| compound | space group | case | functional | remark | result |
|---|---|---|---|---|---|
| zirconium palladium hydride Zr2PdH2 | - | thin (100)-oriented layer, about 8 Å thick, with O for the outermost H | GGA-PBEsol | - | work function φ 3.75 eV |
| radium magnesium antimonide Ra2MgSb2 | Ibam, orthorhombic | neutral Mg vacancy defect (Vac_Mg), 30-atom cell, from the pure elements | LDA | doubtful: it includes the strain energy of another functional's geometry | formation energy 2.08 eV |
| mercury zinc sulfide HgZnS2 | Pna21, orthorhombic | S-site As (As_S) (site 1 of 2), 1 in 16 | r2SCAN+rVV10 | - | substitution energy E_sub 2.27 eV |
| Ti-Fe-Al compound TiFe2Al5 | I4/mmm, tetragonal | Al-site Ga (Ga_Al) (13-fold site), 1 in 20 | PBEsol+DMFT | doubtful: the cells may differ in a second way, such as a distortion that only some of them made, so their differences needn't come from the stated change | largest long-lived d-shell local moment in the paramagnetic state 1.689 μB; max. instantaneous d moment 2.208 μB |